Simulation summary

| crystal | system | theory | remark | Br–H distance in the transition state, breaking bond [Å] | magnitude of the TS imaginary frequency with the slab atoms held fixed [cm⁻¹] | Bader charge on the adsorbate in the transition state (net) [e] | change in forward activation energy on including zero-point energy [eV] |
|---|---|---|---|---|---|---|---|
| HBr* → Br* + H* on Si-terminated tetragonal WSi₂(112) with 6.4 Br/nm² precoverage | 1.24 nm² surface supercell | rev-vdW-DF2 | the layer has a lower arrangement that the search missed; the surface itself rearranges | 1.70 | 642 | -0.30 | -0.10 |